Computed values

Au$_2$PdAg (F$\bar{4}$3m) by optB88-vdW => formation energy -0.08 eV/atom
BaPbHf$_2$O$_6$ (P4/mmm) by r2SCAN meta-GGA => formation energy -3.29 eV/atom